- Y2O3(111) (bixbyite, hydroxylated, bridging OH: 3.1 nm⁻²), F atom (in C2F3O2; bonded to C, and to Y of the surface) of the adsorbed product of the step OH* + CF3COOH → O2CCF3* + H2O, coverage 0.52 per nm²: r²SCAN on r²SCAN+rVV10 geometries (remark: the product may have lower forms) Bader effective charge of fluorine in the ground state -0.68 e, Bader charge of F with the core hole (hole charge included) 0.04 e, adsorbate's uptake of Bader electrons in response to core ionisation (overstates the charge transfer) 0.12
- pristine Al(111), F atom (bonded to Al of the surface) of reacted ClF3 (split into Cl (on Al) and 3 × F (on Al)), coverage 0.91 per nm²: r²SCAN on r²SCAN+rVV10 geometries (remark: other products may be lower) Bader effective charge of fluorine in the ground state -0.85 e, Bader charge of F with the core hole (hole charge included) -0.03 e, adsorbate's uptake of Bader electrons in response to core ionisation (overstates the charge transfer) 0.28